crystal & space group & system & method & remark & calculated energy gap [eV] & experiment \\
\hline
trigonal HfSSe & P3m1 & - & HSE06 & - & 1.25 & - \\
monoclinic InTaN$_{2}$O & C2/m & external pressure of 12 GPa & r²SCAN & - & 1.01 & - \\
diopside (calcium magnesium metasilicate) & - & - & PBE0@PBE & - & 7.81 & - \\
orthorhombic MoMn$_{5}$Ir$_{2}$ & Amm2 & under biaxial strain of -0.8% in the (010) plane & GGA-PBE & - & 0.00 & - \\
trigonal Sc$_{2}$InGaO$_{6}$ & P$\bar{3}$m1 & +3% [11$\bar{2}$0] uniaxial strain & HSE06 & - & 3.51 & - \\
monoclinic ZrSi$_{2}$O$_{6}$ & C2 & in the GeSi$_{2}$O$_{6}$ lattice & GGA-PBE & - & 5.30 & - \\
tetragonal Na$_{3}$NbO$_{8}$ & I$\bar{4}$2m & under biaxial strain of -2% in the (001) plane & HSE06@PBE & doubtful: the step to a band edge, which was taken from another method's bands, may not hold here & 5.12 & - \\
cuprite dicopper oxide & - & under biaxial strain of +2.4% in the (110) plane, other dimensions fixed & LDA & - & 0.33 & unstrained Cu2O (cuprite, Pn-3m): band gap 2.1 eV \\
trigonal Al$_{2}$PAs & P3m1 & ε = -3% along [0001], all other strain components zero & GW (G0W0 from PBE) & - & 2.30 & - \\
tetragonal Mo$_{2}$Pt$_{2}$Cu & I4mm & - & GGA-PBE & - & 0.00 & - \\
orthorhombic palladium ditelluride (PdTe$_{2}$) & Pbca & external pressure of 1 GPa & HSEsol & - & 0.00 & PdTe2 (C6, P-3m1) at ambient pressure: band gap 0 eV (a metal, no gap) \\
trigonal KNaCl$_{2}$ & P$\bar{3}$m1 & under biaxial strain of +1.5% in the (0001) plane & GGA-PBEsol & - & 4.73 & - \\
hexagonal InGaS$_{2}$ & P$\bar{6}$m2 & in the InGaSe$_{2}$ lattice & HSE06@PBE & - & 1.18 & - \\
FePd & R-3m & -3% biaxial strain in the (10-10) plane, other dimensions held & WC & - & 0.00 & - \\
rhombohedral Mo$_{2}$CrN$_{3}$ & R$\bar{3}$ & - & GGA-PBE & - & 0.00 & - \\
thiospinel CuV$_{2}$S$_{4}$ & - & external pressure of 6 GPa & HSEsol & - & 0.00 & CuV2S4 (spinel, Fd-3m) at ambient pressure: band gap 0 eV (a metal, no gap) \\